Formula; System; Theory; Largest force drawing MoO back toward the surface [eV/Å]; Increase in MoO height at maximum force F_max [Å]; Ejection angle from the surface normal as the MoO clears the surface [°]; in-plane translational energy of MoO on leaving the surface [eV]; Rovibrational kinetic energy of MoO as it clears the surface [eV]; Kinetic energy in the slab upon escape of the MoO species [eV]
O-doped ML MoS2, 8.6 nm⁻² of O on S sites; recoil ejection of MoO from the surface, 18.8 eV outward normal kick, whole MoO moiety with shared ligands, anchored by 3 Mo-S, 2 Mo-O and 2 O-Mo bonds, Mo 1.63 Å below the highest atom, 1.40 nm² cell, 0 K, 1 trajectory; r²SCAN molecular dynamics; 8.67; 0.520; 27; 0.50; 1.18; 2.91